Simulation summary

Task: estimate the PBEsol ΔSCF on r2SCAN+rVV10 geometries result for a Cl atom (in ClMoO2; bonded to Mo) of the adsorbed product of the step MoO2Cl2 → MoO2Cl* + Cl* on uncovered, distorted (100) face of TaN in its cubic phase (coverage 0.65 per nm²) (remark: its lab check passed, but had no case like this; the thin slab distorts; the surface is metastable, as it has a lower form; the program warned about the relaxation's electronic state; the slab is probably too thin, so it may be 0.4 eV off; the product may have lower forms).
Answer: Cl 2p3/2 core-level binding energy relative to E_F (calibrated against one experimental peak) 198.23 eV

Task: estimate the PBEsol ΔSCF on r2SCAN+rVV10 geometries result for a Cl atom (bonded to Mo; Cl-Mo 2.54 Å) of intact adsorbed MoO2Cl2 on (NH2 + H)/AlN(10-10) (one Al-NH2 bond per top Al, one N-H bond per top N) (coverage 1.08 per nm²) (remark: its lab check passed, but had no case like this).
Answer: binding energy E_b of the chlorine 2p3/2 level with respect to the vacuum level of the surface without adsorbates (calibrated to one measured line) 202.07 eV

Q: What does r2SCAN ΔSCF on r2SCAN+rVV10 geometries give for a Cl atom (bonded to Ge of the surface) of the adsorbed product of the step Ge-H* + BCl3 → Ge-Cl* + BHCl2 on Ge(100)-(2×1), with one H on each dimer atom (coverage 0.78 per nm²) (remark: the product may have lower forms)?
A: The binding energy E_b of the chlorine 2p3/2 level with respect to the vacuum level of the surface without adsorbates (calibrated to one measured line) is 203.10 eV.

Task: estimate the r2SCAN ΔSCF on r2SCAN+rVV10 geometries result for a Cl atom (in CH3AlClO3; bonded to Al; accepting an H bond from O) of the adsorbed product of the step O-AlMeCl* + O3 → O-AlCl(CH2-OOOH)* (earlier: AlMe2Cl monomer binds at O-H and loses Me as CH4) on α-cristobalite SiO2(101) with 4.9 single silanols per nm² (coverage 0.61 per nm²) (remark: its lab check passed, but had no case like this; the product may have lower forms).
Answer: binding energy E_b of the chlorine 2p3/2 level with respect to the vacuum level of the surface without adsorbates (calibrated to one measured line) 204.92 eV